Calculated properties

Ca6Mg2As2Te5 (space group R-3m); HSE06; calculated direct gap E_g^dir 2.91 eV; calculated band gap with SOC 1.84 eV